Formula  Space group  Method  Density ρ [g/cm3]  Energy above the lowest-energy combination of other phases [meV per atom]
GaCoLa₂O₆  P4/m  r2SCAN+U  7.37  22